Simulation summary

1. amorphous Ga-Zn-O with Ga:Zn = 1:1, Zn atom (bonded to 3 O and 1 H; to 4 O without the defect; 1.77 Å from the defect) at an O vacancy holding two H (charge +2; as one H on metal and a hydroxyl; the missing O was bonded to 2 Ga and 1 Zn; nearest metals Ga at 1.5 Å, Zn at 2.4 Å, Ga at 2.5 Å, Zn at 3.1 Å and Zn at 3.3 Å): r²SCAN (remark: such values missed their lab check; a learned potential made the glass) quadrupole coupling C_Q of ⁶⁷Zn 20.9 MHz, field-gradient asymmetry η 0.86
2. amorphous In-Zn-O with In:Zn = 1:1, Zn atom (bonded to 4 O; 3.81 Å from the defect) at an O vacancy (charge +2; the missing O was bonded to 4 In; nearest metals In at 2.6 Å, In at 2.7 Å, In at 2.7 Å, In at 2.8 Å and Zn at 3.4 Å): LAK on r²SCAN geometries (remark: such values missed their lab check; a learned potential made the glass; includes a lasting rearrangement of the glass) quadrupole coupling C_Q of ⁶⁷Zn -23.8 MHz
3. amorphous In-Zn-O with In:Zn = 1:2, Zn atom (bonded to 5 O; 2.71 Å from the defect) at interstitial H (charge +1; as a hydroxyl; nearest metals Zn at 2.5 Å, Zn at 2.5 Å, Zn at 2.7 Å, Zn at 2.7 Å and In at 2.8 Å): LAK on r²SCAN geometries (remark: such values missed their lab check; a learned potential made the glass) quadrupole coupling C_Q of ⁶⁷Zn 25.2 MHz
4. amorphous In-Zn-O with In:Zn = 1:5, Zn atom (bonded to 4 O; 3.51 Å from the defect) at interstitial H (charge +1; as a hydroxyl; nearest metals Zn at 2.2 Å, Zn at 2.4 Å, Zn at 2.4 Å, Zn at 2.7 Å and In at 2.7 Å): r²SCAN (remark: such values missed their lab check; a learned potential made the glass; includes a lasting rearrangement of the glass) quadrupole coupling C_Q of ⁶⁷Zn 11.9 MHz, field-gradient asymmetry η 0.69